Computed values

We ran r²SCAN+rVV10 on a free-standing (010) slab of polar orthorhombic (Pca21) Hf0.5Zr0.5O2 with 6 cation layers (polar axis c, Hf and Zr in alternate planes, with 3 H2O taken up on each face per 27 Å² cell) (remark: not checked against measurements) and found that its interlayer spacing between cation layers 1 and 2 (numbered from the surface, averaged over both faces) is 2.323 Å, its interlayer spacing between cation layers 2 and 3 (numbered from the surface, averaged over both faces) is 2.698 Å and its interlayer spacing between cation layers 3 and 4 (numbered from the surface, averaged over both faces) is 2.341 Å.
We ran r²SCAN+rVV10 on a slab model of the monoclinic HfO2 (001) surface (P21/c, free-standing, 6 cation layers) (at -1.5% biaxial strain, bare) (remark: not checked against measurements) and found that its interlayer spacing between cation layers 1 and 2 (numbered from the surface, averaged over both faces) is 2.666 Å, its interlayer spacing between cation layers 2 and 3 (numbered from the surface, averaged over both faces) is 2.659 Å and its interlayer spacing between cation layers 3 and 4 (numbered from the surface, averaged over both faces) is 2.654 Å.
When a free-standing (011) slab of polar orthorhombic (Pca21) ZrO2 with 8 cation layers (polar axis c, with 1 × (O²⁻ added on the positive face and O²⁻ taken off on the negative face) per 38 Å² cell) is calculated with r²SCAN+rVV10 (remark: not checked against measurements; it may have no barrier to the lower form; only metastable), the cation-plane spacing d(1–2), numbered inwards from the face at the positive end of the polarisation is 1.869 Å, the cation-plane spacing d(2–3), numbered inwards from the face at the positive end of the polarisation is 1.703 Å, the cation-plane spacing d(3–4), numbered inwards from the face at the positive end of the polarisation is 1.710 Å, the cation-plane spacing d(4–5), numbered inwards from the face at the positive end of the polarisation is 1.725 Å, the cation-plane spacing d(5–6), numbered inwards from the face at the positive end of the polarisation is 1.812 Å and the cation-plane spacing d(6–7), numbered inwards from the face at the positive end of the polarisation is 1.802 Å.